DFT results

According to r²SCAN, monoclinic ordered Ba0.25Ca0.75Mg2N2 (C2/m) has an E_form of -0.9 eV/atom.
At the r²SCAN level, tetragonal CsTa18Nb4S4 (P4/mmm) shows an E_form of -0.3 eV/atom.
At the r²SCAN+rVV10 level, triclinic BeHf4Zr2Cl12 (P-1) shows an E_form of -1.9 eV/atom.
According to HSE06, ZnNiO2 (R-3m) has an E_form of -1.4 eV/atom.
According to r²SCAN+rVV10, hexagonal TiNb4Se8 (P6_3/mmc) has an E_form of -1.2 eV/atom.
At the r²SCAN+rVV10 level, Cu2ReCl6 (R-3) shows an E_form of -0.8 eV/atom.
At the r²SCAN+rVV10 level, orthorhombic ordered Zr0.5Ti0.5Ge (Pmn2_1) shows an E_form of -0.8 eV/atom.
According to r²SCAN+rVV10, orthorhombic lithium tellurate (Li2TeO4) (Pbcn) has an E_form of -1.7 eV/atom.
According to r²SCAN, cubic AlGe14Si (F-43m) has an E_form of 0.0 eV/atom.
According to r²SCAN, tetragonal SrPrAlO4 (I4mm) has an E_form of -3.4 eV/atom.
According to HSE06, trigonal La7BiTi8Sb8O48 (P312) has an E_form of -2.6 eV/atom.
According to r²SCAN, trigonal LiNb12C9O6 (P-31m) has an E_form of -1.3 eV/atom.